DFT results

With r²SCAN + spin-orbit coupling, we obtain for CaBe2Ge2-type Pd2SrSb2 (structure optimized with r2SCAN) a resistivity–mean free path product for transport along a, constant-λ approximation of 15.3 ×10⁻¹⁶ Ω m², a resistivity–mean free path product for transport along c, constant-λ approximation of 46.5 ×10⁻¹⁶ Ω m² and a ratio λ/⟨σ⟩ of mean free path to direction-averaged conductivity (constant λ) of 19.8 ×10⁻¹⁶ Ω m².

Calculations on the abstraction Si2H6(g) + Br(g) → SiH3SiH2(g) + HBr(g) with ωB97M-V on a saddle from the learned potential OrbMol-v2 (remark: not checked against measurements; DFT didn't confirm this saddle) yield a ΔEel(TS) vs. isolated reactants for the S = 1/2 path of 0.7 kJ mol⁻¹.

Calculations on the decomposition of Mo(N(CH3)2)3* to Mo(N(CH3)2)2* and N(CH3)2* on the silicon-terminated (110) surface of Mo3Si with optB88-vdW//rev-vdW-DF2 (remark: this method puts whole depositions too far uphill) yield an energy change of the surface reaction, each species adsorbed on its own of -0.30 eV.

Calculations on the reaction HfCp(NMe2)3 → C11H22HfN3* + H* (by C-H scission; HfCp(NMe2)3 = (cyclopentadienyl)tris(dimethylamido)hafnium) at a full inhibitor layer of ethanethiol (bound by EtSH → C2H5S* + ½ H2; 6.1 per nm²), less one molecule per cell, on W(110) (clean surface) (simulation cell cross-section 1.48 nm²) with optB88-vdW//r²SCAN+rVV10 (remark: not checked against measurements; a product has no bond to the surface, and might desorb) yield a reaction energy to the adsorbed products, relative to the separated reactants of -0.20 eV.

Calculations on the gas-phase oxidative-addition pathway from W(CO)5 + CH3CH2I to W(C2H5)I(CO)5 with ωB97X-D3(BJ) yield a Hirshfeld charge on W in the product of 0.09 e.

With detailed balance with unit sticking on r²SCAN+rVV10//rev-vdW-DF2, we obtain for PtCl2(CO)2 adsorbed on Si-terminated PtSi(011) (axes b < a < c) (remark: the same calculation in rev-vdW-DF2 missed its lab check on binding energies; a pose with a barely broken bond is lower; some starts fell apart, so it may be short-lived) a log10 k_des(200 °C) in s⁻¹ of -4.4, a log10 k_des(300 °C) in s⁻¹ of -0.7 and a log10 k_des(400 °C) in s⁻¹ of 1.8.

Calculations on the gas-phase dissociative electron attachment e⁻ + MoO2Me → MoO2 + CH3⁻ with ωB97M-V//ωB97X-D3(BJ) (remark: not checked against measurements) yield a thermochemical onset at 0 K of 2.94 eV.

Calculations on the reaction CH3CHC* → CH2CHC* + H* on Si-terminated TaSi2(10-12) with RPBE//rev-vdW-DF2 (remark: not checked against measurements; the surface itself rearranges) yield an energy change of the surface reaction, each species adsorbed on its own of 0.20 eV.